First-principles data

Q: What does GGA-PBEsol give for Ta3NbO10 (No. 8) (remark: doubtful)?
A: The hole effective mass (harmonic mean over directions) is 2.178 m0.

Task: estimate the DFT-LDA result for NiPtF6 (R-3) (-0.75% biaxial strain in the (0001) plane) (remark: doubtful).
Answer: hole effective mass (harmonic mean over directions) 4.537 m0

Q: What does r²SCAN+SOC give for scheelite-type AgTcO4?
A: The hole effective mass (harmonic mean over directions) is 2.389 m0.

Task: estimate the PBE+U+D3(BJ) result for CuBiO2 (P3m1).
Answer: hole effective mass (harmonic mean over directions) 0.532 m0

Task: estimate the BLYP result for Lu2Ge2O5 (No. 164).
Answer: hole effective mass (harmonic mean over directions) 1.866 m0

Q: What does GGA-PBE give for MgZn6O7 (Imm2) (+2% biaxial strain in the (001) plane)?
A: The hole effective mass (harmonic mean over directions) is 0.520 m0, the total energy per atom referenced to zero strain is 2.932 meV/atom and the average of the two in-plane principal stresses (tension taken as positive) is 1.862 GPa.

Q: What does r²SCAN give for CdZnTe2 (P-4m2) (-2.4% biaxial strain in the (110) plane)?
A: The hole effective mass (harmonic mean over directions) is 0.215 m0, the total energy per atom referenced to zero strain is 6.279 meV/atom and the average of the two in-plane principal stresses (tension taken as positive) is -1.355 GPa.

Q: What does GGA-PBEsol give for Sr2BiTaO6 (No. 25) (remark: doubtful)?
A: The hole effective mass (harmonic mean over directions) is 1.156 m0.

Task: estimate the SCAN result for YAlN2 (No. 166).
Answer: hole effective mass (harmonic mean over directions) 0.456 m0

Q: What does vdW-DF-cx give for MgZnO2 (No. 6) (+1% isotropic strain within the (010) plane)?
A: The hole effective mass (harmonic mean over directions) is 0.893 m0.

Task: estimate the GGA-PBEsol result for Mg4GeSiO8 (No. 156) (+2.25% equibiaxial strain in (10-10), other strain components zero).
Answer: hole effective mass (harmonic mean over directions) 3.760 m0 and average of the two in-plane principal stresses (tension taken as positive) 6.348 GPa

Q: What does WC give for rhombohedral AlF3 (at 6 gigapascals) (remark: doubtful)?
A: The hole effective mass (harmonic mean over directions) is 5.091 m0.